DFT results

[GGA-PBE] WMoCuAl5 (P4/mmm), substitutional Pt impurity at the Cu site (Pt(Cu)), 1 out of 4: electronic density of states near the Fermi level (within about 0.4 eV) = 0.287 states/eV per atom
[WC] LuNi2B2C (I4/mmm) (remark: doubtful): electronic density of states near the Fermi level (within about 0.4 eV) = 0.408 states/eV per atom
[GGA-PBE] Ba2FeNbO6 (P4/mmm): electronic density of states near the Fermi level (within about 0.4 eV) = 0.204 states/eV per atom, spin polarization P close to the Fermi level = -42.03 %, largest local magnetic moment (spin contribution) = 3.537 μB
[GGA-PBEsol] TaWSi4 (Cmmm): electronic density of states near the Fermi level (within about 0.4 eV) = 0.255 states/eV per atom